Calculated properties

According to DFT (r2SCAN), Ni8Pt (space group Immm, No. 71) has a total magnetic moment per atom of 0.7 μB per atom. According to DFT (r2SCAN), MgAg4Cd3 (space group Im-3m, No. 229) has a total magnetic moment per atom of 0.0 μB per atom. According to DFT (r2SCAN), NdCrOSe2 (space group C2/m, No. 12) (remark: 4f moments left out; the magnetic order is undecided) has a total magnetic moment per atom of 0.0 μB per atom. According to DFT (r2SCAN), Sr4Zr3O10 (space group Pbca, No. 61) has a total magnetic moment per atom of 0.0 μB per atom. At the r2SCAN+rVV10 level, Zn3CoTe4 (space group P-43m) shows a total magnetic moment per atom of 0.0 μB per atom. According to DFT (r2SCAN), Zn4SeS3 (space group Amm2, No. 38) has a total magnetic moment per atom of 0.0 μB per atom. According to r2SCANh, Zn2TeS (space group I-42d, No. 122) has a total magnetic moment per atom of 0.0 μB per atom. According to r2SCAN+rVV10, elpasolite K2LiAlH6 has a total magnetic moment per atom of 0.0 μB per atom. According to r2SCAN+rVV10, BiGeTe3 (space group P-31m, No. 162) has a total magnetic moment per atom of 0.0 μB per atom. At the DFT (r2SCAN) level, KHf2SbSe6 (space group P-31m) shows a total magnetic moment per atom of 0.0 μB per atom. According to DFT (r2SCAN), Li2BeSiS4 (space group P-42c) has a total magnetic moment per atom of 0.0 μB per atom. At the DFT-PBEsol level, In8GeO8 (space group Fm-3m, No. 225) shows a total magnetic moment per atom of 0.0 μB per atom. According to r2SCAN+rVV10, Fe2AlGe2 (space group P3m1, No. 156) has a total magnetic moment per atom of 0.0 μB per atom. According to r2SCAN+rVV10, Cu2TiTe3 (space group C222) has a total magnetic moment per atom of 0.0 μB per atom. At the HSEsol level, zinc-blende gallium(III) arsenide (space group F-43m, No. 216) shows a total magnetic moment per atom of 0.0 μB per atom. At the HSE06+D3 level, AlGe3Sb (space group Pnma) shows a total magnetic moment per atom of 0.0 μB per atom.